First-principles data

According to r2SCAN+rVV10 on rev-vdW-DF2 geometries, an ordered monolayer of the phosphonic acid C8H19O3P (R-PO(OH)2 → RPO3H* + ½ H2, R = octyl) on bare Ti(0001) substrate (Γ = 4.49 molecules nm⁻², 1/cell) (remark: this kind of calculation missed its lab check; r2SCAN+rVV10's magnetism here may be an artefact; such changes were mostly too negative; without spin, though the layer may be magnetic) has a work function shift ΔΦ on coating of -2.40 eV.
At the r2SCAN+rVV10 on rev-vdW-DF2 geometries level, an ordered monolayer of the phosphonic acid C7H9O3P (R-PO(OH)2 → RPO3H* + ½ H2, R = benzyl) on clean TiN(100) surface (Γ = 4.48 molecules nm⁻², 2/cell) (remark: this kind of calculation missed its lab check; such changes were mostly too negative) shows a work function shift ΔΦ on coating of 0.74 eV.
According to BEEF-vdW on rev-vdW-DF2 geometries, an ordered monolayer of the amine C18H39N (R-NH2 → RNH2*, R = octadecyl) on bare CoSi2(111), ending in a Si-Co-Si trilayer (Γ = 4.1 molecules nm⁻², 2/cell) (remark: this kind of calculation missed its lab check; such changes were mostly too negative; not every molecule is bonded to the surface) has a work function shift ΔΦ on coating of -2.41 eV.
According to optB88-vdW on rev-vdW-DF2 geometries, an ordered monolayer of the silanetriol C18H40O3Si (O-H* + R-Si(OH)3 → O-Si(OH)2R* + H2O, R = octadecyl) on hydroxylated wurtzite ZnO(0001), with 5.6 bridging OH per nm² (Γ = 3.7 molecules nm⁻², 2/cell) (remark: this kind of calculation missed its lab check; the polar slab has an unscreened field; such changes were mostly too negative; the silanes aren't cross-linked; protons moved, so the layer isn't quite the equation's product; includes a rearrangement of the surface) has a work function shift ΔΦ on coating (vacuum-level step, excluding band bending) of 2.10 eV.
At the BEEF-vdW on rev-vdW-DF2 geometries level, an ordered monolayer of the alcohol C12H26O (R-OH → RO* + H*, R = dodecyl, H* on a surface anion) on bare tetragonal SrTiO3(001), TiO2-ended (Γ = 4.95 molecules nm⁻², 3/cell) (remark: this kind of calculation missed its lab check; such changes were mostly too negative; protons moved, so the layer isn't quite the equation's product) shows a work function shift ΔΦ on coating (vacuum-level step, excluding band bending) of -1.12 eV.
At the optB88-vdW on rev-vdW-DF2 geometries level, an ordered monolayer of the alkyne C20H38 (R-C≡CH → RCC* + ½ H2, R = octadecyl) on bare Ta(110) substrate (Γ = 4.35 molecules nm⁻², 1/cell) (remark: this kind of calculation missed its lab check; such changes were mostly too negative; noisy by about 0.05 eV) shows a work function shift ΔΦ on coating of -0.95 eV.
At the r2SCAN+rVV10 on rev-vdW-DF2 geometries level, an ordered monolayer of the carboxylic acid C9H18O2 (R-COOH → RCOO* + ½ H2, R = octyl) on bare Re(0001) substrate (Γ = 4.36 molecules nm⁻², 2/cell) (remark: this kind of calculation missed its lab check; such changes were mostly too negative) shows a work function shift ΔΦ on coating of -1.91 eV.
According to r2SCAN+rVV10 on rev-vdW-DF2 geometries, an ordered monolayer of the amine C12H27N (R-NH2 → RNH2*, R = dodecyl) on bare WC(0001), ending in W (Γ = 4.55 molecules nm⁻², 1/cell) (remark: this kind of calculation missed its lab check; such changes were mostly too negative) has a work function shift ΔΦ on coating of -2.97 eV.
At the optB88-vdW on rev-vdW-DF2 geometries level, an ordered monolayer of the silanetriol C4H12O3Si (O-H* + R-Si(OH)3 → O-Si(OH)2R* + H2O, R = butyl) on hydroxylated monoclinic HfO2(-111) with terminal and bridging OH densities of 2.3 and 2.3 nm⁻² respectively (Γ = 2.29 molecules nm⁻², 1/cell) (remark: this kind of calculation missed its lab check; such changes were mostly too negative; the silanes aren't cross-linked; protons moved, so the layer isn't quite the equation's product; includes a rearrangement of the surface) shows a work function shift ΔΦ on coating (vacuum-level step, excluding band bending) of -1.30 eV.
At the r2SCAN+rVV10 on rev-vdW-DF2 geometries level, an ordered monolayer of the carboxylic acid C7H5F9O2 (R-COOH → RCOO* + ½ H2, R = 1H,1H,2H,2H-perfluorohexyl) on bare Ni(111) substrate (Γ = 3.21 molecules nm⁻², 1/cell) (remark: this kind of calculation missed its lab check; such changes were mostly too negative) shows a work function shift ΔΦ on coating of 0.67 eV.
At the rev-vdW-DF2 level, an ordered monolayer of the thiol C18H38S (R-SH → RS* + H*, R = octadecyl, H* on a surface anion) on bare rutile GeO2(110) (3.74 molecules per nm², 2 per cell) (remark: this kind of calculation missed its lab check; sensitive to the slab's thickness; such changes were mostly too negative) shows a work function shift ΔΦ on coating (vacuum-level step, excluding band bending) of -1.83 eV.
According to rev-vdW-DF2, an ordered monolayer of the sulfonic acid C10H5F17O3S (R-SO3H → RSO3* + H*, R = 1H,1H,2H,2H-perfluorodecyl, H* on a surface anion) on bare MgO(100) (3.79 molecules per nm², 2 per cell) (remark: this kind of calculation missed its lab check; such changes were mostly too negative) has a work function shift ΔΦ on coating (vacuum-level step, excluding band bending) of 2.43 eV.